Simulation summary

[r2SCAN+rVV10] polar orthorhombic (Pca21) ZrO2 with C on 6.25% of the cation sites, stress-free, one quasi-random Zr30C2O64 cell: mean Bader net atomic charge on carbon = 2.36 e, mean Bader net atomic charge on zirconium = 2.69 e, mean Bader net atomic charge on oxygen = -1.33 e
[rev-vdW-DF2] SiH3Br(a) → SiH2Br(a) + H(a) on the Mo(111) facet (remark: this method missed its lab check; it probably has a faster way to split): intrinsic activation energy of the surface step, from the adsorbed reactant = 0.03 eV, E_TS relative to the gas-phase reactant = -2.05 eV
[r2SCAN+rVV10] clean (111) facet of Cu, reaction HfCp(NMe2)3 → C11H22HfN3* + H* (by C-H scission; HfCp(NMe2)3 = (cyclopentadienyl)tris(dimethylamido)hafnium) at a full inhibitor layer of trichloro(propyl)silane (bound by Si(nPr)Cl3 → SiC3H7Cl2* + Cl*; 2.0 per nm²), less one molecule per cell,, 1.48 nm² cell (remark: not checked against measurements; an unconfirmed saddle; the inhibitors move aside, over an unknown barrier): E_TS relative to the separated reactants = -0.76 eV, ΔE‡ (from the adsorbed state) = 0.76 eV, change in transition-state energy due to the inhibitor (inhibited − uninhibited, most favorable site on each) = -0.12 eV
[RPBE//r2SCAN+rVV10] unpassivated Pt(111) surface, reaction Ru(dmbd)(CO)3 → C9H9O3Ru* + H* (dissociative adsorption; dmbd = 2,3-dimethylbutadiene), 1.07 nm² cell (remark: not checked against measurements; its electronic state is in doubt): reactant adsorption energy (negative if bound) = 0.08 eV, reaction energy with the separated reactants as the zero of energy, to the product = 0.51 eV
[LDA on PBEsol geometries] cubic NiAl (space group Pm-3m), H atoms dispersed at random in the lattice interstices, 6.1 per 100 lattice sites: density of states at the Fermi level = 0.34 states/(eV atom)
[r2SCAN+rVV10//rev-vdW-DF2] bond scission in Mo(NH2)(OH)* to give Mo(NH2)* and OH* on a β-Mo2N(001) slab terminated by Mo and N atoms (remark: the same calculation in rev-vdW-DF2 missed its lab check; the program warned about an electronic state): intrinsic activation energy of the surface step, from the adsorbed reactant = 1.39 eV
[HSE06 on r2SCAN geometries] amorphous In-Ga-Zn oxide (In:Ga:Zn = 2:1:1), O atom (bonded to 2 In, 1 Ga and 1 Zn at 2.03 to 2.15 Å), defect-free, quenched sample 1 (remark: such values missed their lab check; a learned potential made the glass): nuclear quadrupole coupling constant C_Q of ¹⁷O = 2.86 MHz
[RPBE ΔSCF on r2SCAN+rVV10 geometries] Ir(111) with one fcc-bound O atom per four top-layer Ir atoms (2×2 periodicity), B atom (bonded to 3 H, and to 3 Ir of the surface) of intact adsorbed BH3, coverage 0.98 per nm² (remark: not checked against measurements; at best metastable, as a reacted form is lower): ΔE_B(B 1s) relative to B bound to 3 H in BH3(g), with the adsorbate-free work function φ added to the Fermi-referenced E_B = -3.33 eV